m-HfO2, nearest-neighbor Mg_Hf–Zr_Hf pair, charge -2, atom: Mg with 7 O at 2.02 to 2.50 Å, part of the defect | r²SCAN | ground-state partial charge on magnesium from Bader analysis 1.71 e
amorphous SiO2 between Mo(110) electrodes with 1.8 more O per nm², added Mg atom (bonded to 3 O at 1.84 to 1.99 Å; 3.2 Å into the amorphous SiO2 from the electrode's outer plane) at Mg on Si's site (3.2 Å into the amorphous SiO2 from the electrode's outer plane) in a stack | r²SCAN (remark: one small model of the interface; the stack has a lower, rebuilt form; includes a wider rearrangement of the stack) | ground-state atoms-in-molecules (AIM) charge on Mg 1.76 e | increase in electron population on the core-hole atom from states within about 1 eV of the Fermi energy 0.13
Mo2C (Pbcn), vacancy-assisted Mg migration, on the Mo site, paired with a V_Mo, axes a < c < b | r²SCAN | Bader charge of Mg in the lowest-energy configuration 1.64 e | m_Mg, lowest-energy state 0 μB | ΔV_rel (ground state) -3.4 Å^3 | d_min(Mg-C) in the lowest-energy configuration 2.16 Å
Mg atom dissolved interstitially in amorphous CaMgSi2O6, q = +1, ensemble mean over amorphous models, lowest-energy site in each | r²SCAN (remark: a learned potential made the glass; charge or spin leaves the guest in some cells) | Bader partial charge of magnesium 1.76 e | spin moment of the whole cell (N↑ − N↓) 1 μB
monoclinic Ga2O3, nearest-neighbor Ge_Ga–Mg_Ga pair, charge 0, on the Ga site with 4 O at 1.84 to 1.87 Å and the Ga site with 6 O at 1.94 to 2.07 Å, atom: Mg with 6 O at 1.98 to 2.12 Å, part of the defect | r²SCAN | ground-state partial charge on magnesium from Bader analysis 1.69 e
MoP (P-6m2), point defect Mg_Mo | r²SCAN | partial charge on magnesium from Bader analysis 1.66 e | local magnetic moment on Mg 0 μB | relaxation volume 5.3 Å^3 | d_min(Mg-P) 2.54 Å | d_min(Mg-Mo) 3.17 Å
rock-salt MgO, nearest-neighbor Ga_Mg–V_O pair, net charge -1 e | r²SCAN (remark: leaves out electrons in basins with no nucleus) | average Bader charge of 2 Mg atoms 4.4 Å from the defect center 1.67 e | Mg Bader charge (one atom, 5.4 Å from the defect center) 1.66 e
HfC (Fm-3m), vacancy-assisted Mg migration, substituting for Hf, as a complex with a vacant Hf site | r²SCAN | Q_B(Mg, TS) from Bader charge analysis 1.69 e | transition-state magnesium magnetic moment 0 μB | relaxation volume ΔV_rel at the transition state 4.7 Å^3 | shortest Mg-C interatomic distance at the saddle point 2.19 Å